DFT results

According to r²SCAN-L, neutral interstitial strontium (Sr_i) in tetragonal Sr-Pt-Zn compound SrPt2Zn4 (P42/mnm) (calculated in a cell of 28 atoms) has a density of states N(E) averaged over approximately E_F ± 0.4 eV of 0.295 states/eV per atom.
According to r²SCAN+SOC, Ni3In2Se2 (R-3m) has a density of states N(E) averaged over approximately E_F ± 0.4 eV of 0.473 states/eV per atom.
At the BEEF-vdW level, a neutral Pd vacancy (6-fold site) in Y3Pd4Ga4 (C2/m) (33-atom cell) (remark: doubtful: the average over energy may be far from the value at the Fermi level itself, and can even change the other way) shows a density of states N(E) averaged over approximately E_F ± 0.4 eV of 0.584 states/eV per atom.
According to HSE06 hybrid DFT, a neutral boron-site vacancy (VB) in tetragonal yttrium platinum palladium boride Y2Pt2Pd4B (I4/mmm) (calculated in a cell of 36 atoms) has a density of states N(E) averaged over approximately E_F ± 0.4 eV of 0.188 states/eV per atom.
At the HSE06 hybrid DFT level, monoclinic La6As2S (C2/m) shows a density of states N(E) averaged over approximately E_F ± 0.4 eV of 0.763 states/eV per atom.
According to r2SCAN meta-GGA, orthorhombic cadmium copper oxide CdCu2O3 (Pmmn) has a density of states N(E) averaged over approximately E_F ± 0.4 eV of 0.288 states/eV per atom.
At the SCAN level, orthorhombic Ti-Ta-Al compound Ti3TaAl8 (Amm2) shows a density of states N(E) averaged over approximately E_F ± 0.4 eV of 0.408 states/eV per atom.
According to LAK, TaVW4 (P4/mmm) has a density of states N(E) averaged over approximately E_F ± 0.4 eV of 0.503 states/eV per atom.
According to r²SCAN-L, monoclinic Ta-W-Mo compound Ta2W3Mo2 (C2/m) has a density of states N(E) averaged over approximately E_F ± 0.4 eV of 0.463 states/eV per atom.
According to GGA-PBEsol, gallium on the silicon site (GaSi) (3-fold site) in trigonal ytterbium silicide Yb3Si5 (P31m) (1 out of 15) has a density of states N(E) averaged over approximately E_F ± 0.4 eV of 3.195 states/eV per atom.
At the GGA-PBEsol level, cubic tellurium (Te) (Pm-3m) shows a density of states N(E) averaged over approximately E_F ± 0.4 eV of 0.578 states/eV per atom.
According to HSE06 hybrid DFT, Ge substituting for Ni in L12 MnNi3 (Pm-3m) (1 in 24) has a density of states N(E) averaged over approximately E_F ± 0.4 eV of 0.231 states/eV per atom, a spin polarization ratio near the Fermi energy of -6.45 % and a highest spin moment of any atom of 3.969 Bohr magnetons.
According to HSE06 hybrid DFT, Nb3B2 (P4/mbm) has a density of states N(E) averaged over approximately E_F ± 0.4 eV of 0.235 states/eV per atom.
According to r2SCAN meta-GGA, Cd substituting for Mg (site 1 of 5) in Mg15Y (P-6m2) (1 in 45) has a density of states N(E) averaged over approximately E_F ± 0.4 eV of 0.442 states/eV per atom.
At the r2SCAN meta-GGA level, Fe substituting for Mo in Nb2MoRu (Fm-3m) (1 in 8) shows a density of states N(E) averaged over approximately E_F ± 0.4 eV of 0.484 states/eV per atom, a spin polarization ratio near the Fermi energy of 3.57 %, a net spin magnetization integrated over the cell of 2.016 Bohr magnetons and a highest spin moment of any atom of 2.380 Bohr magnetons.
According to r2SCAN meta-GGA, a substitutional tungsten impurity (WPd) in palladium (Pd) (1 out of 27) has a density of states N(E) averaged over approximately E_F ± 0.4 eV of 1.355 states/eV per atom.
At the DFT-LDA level, trigonal palladium tin fluoride PdSnF6 (P-31c) (remark: doubtful: the average over energy may be far from the value at the Fermi level itself, and can even change the other way) shows a density of states N(E) averaged over approximately E_F ± 0.4 eV of 0.615 states/eV per atom.
At the MS-PBEl level, a neutral In-on-Pd antisite in HfPd2In (P4/mmm) (32-atom cell) shows a density of states N(E) averaged over approximately E_F ± 0.4 eV of 0.418 states/eV per atom.
According to HSE06 hybrid DFT, a neutral Ti vacancy in TiV4Mo3 (P4/mmm) (32-atom cell) has a density of states N(E) averaged over approximately E_F ± 0.4 eV of 0.895 states/eV per atom.
According to GGA-PBEsol, triclinic La-Rh-Al compound LaRhAl11 (P-1) has a density of states N(E) averaged over approximately E_F ± 0.4 eV of 0.408 states/eV per atom.
At the HSE06 hybrid DFT level, a neutral cobalt-site vacancy (VCo) (site 3 of 3) in monoclinic cobalt nickel germanide Co3NiGe8 (C2) (calculated in a cell of 36 atoms) shows a density of states N(E) averaged over approximately E_F ± 0.4 eV of 0.236 states/eV per atom.
At the HSE12 level, lead on the silver site (PbAg) (site 3 of 4) in triclinic Pt-Ag compound Pt3Ag2 (P1) (1 out of 12) shows a density of states N(E) averaged over approximately E_F ± 0.4 eV of 0.438 states/eV per atom.
According to GGA-PBEsol, IrRuRh4Ni2Al8 (Imm2) has a density of states N(E) averaged over approximately E_F ± 0.4 eV of 0.378 states/eV per atom and a mixing energy relative to RuRh2NiAl4 and IrRh2NiAl4 in the Amm2 structure of 2.097 meV per atom.
According to MS2, tetragonal Sr-Mg-Zn-Ga compound SrMgZnGa2 (I-4m2) has a density of states N(E) averaged over approximately E_F ± 0.4 eV of 0.407 states/eV per atom.
According to HISS, monoclinic palladium platinum silicide Pd3PtSi4 (Pm) has a density of states N(E) averaged over approximately E_F ± 0.4 eV of 0.196 states/eV per atom and a mixing energy relative to PtSi and PdSi in the Pnma structure of -4.759 meV per atom.
According to rVV10, niobium on the platinum site (NbPt) in triclinic titanium tin platinum selenide TiSnPt2Se8 (P-1) (1 out of 4) has a density of states N(E) averaged over approximately E_F ± 0.4 eV of 0.302 states/eV per atom.
At the r2SCAN meta-GGA level, indium on the aluminum site (InAl) (site 2 of 2) in D022 tantalum trialuminide (I4/mmm) (1 out of 27) shows a density of states N(E) averaged over approximately E_F ± 0.4 eV of 0.167 states/eV per atom.
According to GGA-PBEsol, tin on the aluminum site (SnAl) (site 1 of 4) in trigonal Ni-Cu-Al compound NiCu5Al4 (P3m1) (25% Sn-doped) has a density of states N(E) averaged over approximately E_F ± 0.4 eV of 0.525 states/eV per atom and a spin polarization ratio near the Fermi energy of -10.11 %.
At the HISS level, tetragonal scandium rhodium copper boride Sc2Rh5CuB2 (P4/mbm) shows a density of states N(E) averaged over approximately E_F ± 0.4 eV of 0.312 states/eV per atom.
At the r²SCAN+SOC level, orthorhombic Zr-Ta-Ga compound ZrTa3Ga2 (Fmm2) shows a density of states N(E) averaged over approximately E_F ± 0.4 eV of 0.471 states/eV per atom.
At the r²SCAN+rVV10 level, a neutral Zr-on-In antisite in Zr2PdNi3In2 (P-4m2) (32-atom cell) shows a density of states N(E) averaged over approximately E_F ± 0.4 eV of 0.640 states/eV per atom.
At the GGA-PBEsol level, zinc on the gallium site (ZnGa) (site 2 of 3) in tetragonal Hf-Rh-Ga compound HfRh4Ga3 (P4/mmm) (1 out of 12) shows a density of states N(E) averaged over approximately E_F ± 0.4 eV of 0.343 states/eV per atom.